At the PBEsol ΔSCF on r²SCAN+rVV10 geometries level, a surface Rh atom (bonded to 9 Rh, and to O of the adsorbate; 0.1 Å above the adsorbate-free surface's top heavy atom; one of 3 alike) beside reacted N2O (split into N2 (on Rh) and O (on Rh)) on bare Rh(111) slab (1.01 nm⁻² coverage) (remark: other products may be lower) shows a Rh 3d5/2 binding energy (referenced to the Fermi level, calibrated to one measured line) of 307.08 eV and a Rh 3d5/2 BE shift from the substrate signal of -0.14 eV.